Cu diffusion along the coincidence interface of Ru(0001) with Ta-terminated WC-type TaN(0001), 16:13 coincidence cell, rotation angle 13.9°, TaN strained by 2.2% and 2.2%
functional: DFT (r2SCAN)
remark: this method missed its lab check; an idealized interface; metastable, as the host can rebuild around the defect
excess energy of the Cu_Ru–V_Ru defect complex over the most favorable Cu state there: 1.48 eV